First-principles data

| formula | theory | remark | adatom adsorption energy at the lower step edge, referenced to the isolated atom (negative if bound) [eV] |
|---|---|---|---|
| Cu/Cu(100), single adatom at a close-packed step with alternating Cu and Al edge atoms | DFT (PBEsol) | the same calculation in r2SCAN+rVV10 missed its lab check on metal adatoms; the added element's arrangement is assumed | -3.795 |
| single Ir adatom at an A-type step on Ir(111) with Si in every other edge site | RPBE | the same calculation in r2SCAN+rVV10 missed its lab check on metal adatoms; the added element's arrangement is assumed | -6.179 |
| a single Cu adatom at a close-packed step of Rh(100) | r2SCAN+rVV10 | this method missed its lab check on metal adatoms; the program warned about an electronic state; the slab's magnetism may be an artefact | -4.322 |
| single Ru adatom at a B step (with a triangular microfacet) of Ru(0001), with Ag in every third edge site | DFT (PBEsol) | the same calculation in r2SCAN+rVV10 missed its lab check on metal adatoms; the adatom is metastable, as it's lower once it enters or rearranges the surface; functionals disagree on its spin; the added element's arrangement is assumed | -6.828 |